First-principles data

PBEsol predicts that MnP-type NiSi in Pnma has a D(E) averaged from about 0.4 eV below to about 0.4 eV above EF of 0.268 states/eV per atom. r2SCAN+D4 predicts that the point defect Sb_As^0 (site 5 of 6) in ordered InP0.125As0.75Sb0.125 in No. 8 (32-atom cell, from the pure elements) (remark: doubtful: it includes the strain energy of another functional's geometry) has an E_f of 0.42 eV. r²SCAN predicts that the SrNi2Sb2(1 0 0) surface in No. 129 (8.9 Å film) has a work function Φ of 3.89 eV. SevenNet-0+D3(BJ) (machine-learned potential) gives Ba3SrZn3F14 in No. 157 a ΔHf of -3.25 eV atom⁻¹. vdW-DF-C09 predicts that the point defect Al_Sb^0 (site 3 of 3) in ordered In0.2Al0.8Sb in No. 119 (30-atom cell) (remark: doubtful) has a net magnetic moment of the simulation cell (spin only) of 0.274 μB and a maximum site-projected spin moment of 0.074 μB. PBEsol predicts that the (110) surface of Mg2CdN2 in I4/mmm (6.6 Å film) has an EA of 3.76 eV. r²SCAN predicts that the point defect Se_Br (4-fold site) in ordered Cs0.4Li0.6Br in No. 12 (1 in 15) has a net magnetic moment of the simulation cell (spin only) of 1 μB and a maximum site-projected spin moment of 0.527 μB. HSE06 predicts that the ordered Hg0.5Zn0.5S0.5Se0.5(0 1 0) surface in No. 6 (14.1 Å film) has an EA of 4.32 eV. SevenNet-0 (machine-learned potential) gives the point defect V_Au^0 (site 2 of 2) in MnPd12Au3 in No. 123 (32-atom cell, from the pure elements) an E_f of 1.20 eV. HSE06 predicts that the Y2ScN3(0 1 0) surface in No. 71 (9.5 Å film) has an EA of 2.53 eV. HSE06 gives VCrPd6 in No. 123 a D(E) averaged from about 0.4 eV below to about 0.4 eV above EF of 0.515 states/eV per atom, a spin polarization near EF of 20.77 % and a maximum site-projected spin moment of 3.584 μB. HSE06 gives the CoPSe(1 0 0) surface in No. 14 (5.5 Å film) (remark: doubtful: it includes the strain energy of another functional's geometry) a γ_surf of 0.73 J m-2. PBEsol gives the point defect V_Bi^0 in MgAu2Bi in No. 123 (32-atom cell, from the pure elements) (remark: doubtful) an E_f of 0.69 eV. OFR2 gives V6AlSn in No. 200 a magnetic moment per atom of 0.28 μ_B/atom. r²SCAN predicts that a neutral Pt vacancy in LaRhPtAl2 in P4/nmm (30-atom cell) has a mean outward NN displacement Δr around the defect of 0.042 Å and a largest displacement magnitude among host-lattice atoms of 0.100 Å. BEEF-vdW gives the Ti5Co6Cu(0 0 1) surface in No. 71 (18.1 Å film) a computed electronic band gap of 0.00 eV.